Simulation summary

Crystal	System	Functional	Remark	Result
gaseous CHFC	-	ωB97M-V//ωB97X-D3(BJ)	not checked against measurements	adiabatic ionization energy 10.95 eV
methylated a-SiO₂ (SiOCH model) with 2.8 Si-CH₃ and 1.4 OH per nm²	tricarbonyl(2,3-dimethylbutadiene)ruthenium adsorbed on a full inhibitor layer of (dimethylamino)trimethylsilane (bound by SiMe3(NMe2) + H* → SiC3H9* + C2H7N; 0.7 per nm²), 1.45 nm² cell	HSE06-D3(BJ)//r2SCAN+rVV10	not checked against measurements; one patch of a glass that a learned potential made; the slab may have a lower form	molecular adsorption energy (negative if bound) -0.65 eV
(2×1)-reconstructed Si(100) surface with one NH₂/H pair on every dimer and all NH₂ on the same side of the row	etch step (*Si)2(*SiH)Si(NH2) + HF(g) + H2O(g) → (*Si)2SiF(NH2) + *SiH2 + H2O(g) (HF breaking the Si-Si dimer bond, with H2O as the proton's relay), 1.18 nm² cell	rev-vdW-DF2//r2SCAN+rVV10	r2SCAN+rVV10 missed its lab check on barriers	activation barrier (from the adsorbed state) 1.89 eV; transition-state energy (relative to the separated reactants) 0.62 eV; reverse barrier (from the adsorbed products) 2.39 eV
free-standing 2H-WSe₂ monolayer containing Nb_W beside V_Se	-	HSE	a lower bound, as the guest's own compounds aren't counted; not checked against measurements	formation energy when neutral (W-rich, with Nb from bcc Nb) 0.95 eV; formation energy when neutral (Se-rich, with Nb from bcc Nb) -0.02 eV
rock-salt Zn₀.₆₇Mg₀.₃₃O with 2.08% Ge substitution and 2.08% compensating cation vacancies (both per cation site)	stress-free, one quasi-random Zn30Mg16GeO48 cell	r2SCAN+rVV10	-	effective coordination number of O 5.8; mean bond length of O 2.107 Å
Cl⁻ formation from gaseous ZrCl₃Br by electron-induced ion-pair dissociation, leaving ZrCl₂Br⁺	-	B2GP-PLYP-D3(BJ)//ωB97X-D3(BJ)	not checked against measurements	thermochemical threshold energy at 0 K 9.17 eV
amorphous form of InGaZnO₄	Ga atom (bonded to 4 O; 2.95 Å from the defect) at an O vacancy (charge 0; the missing O was bonded to 3 In and 1 Zn; nearest metals In at 1.3 Å, In at 2.1 Å, Zn at 2.2 Å, In at 2.9 Å and Ga at 3.0 Å)	r²SCAN	such values missed their lab check; a learned potential made the glass	quadrupole coupling C_Q of ⁷¹Ga -13.9 MHz; field-gradient asymmetry η 0.38
sinoite (Si₂N₂O)	F_O–V_Si complex, charge -1, spin 1, about C1 symmetry, nucleus: Si with 1 O at 1.62 Å and 3 N at 1.69 to 1.74 Å, 3.41 Å from the atom with the most spin	r2SCAN on HSE06 geometries	the isotropic part lacks core polarization	isotropic ²⁹Si hyperfine coupling a 17.4 MHz; axial ²⁹Si hyperfine coupling b (A∥ = a + 2b) -0.78 MHz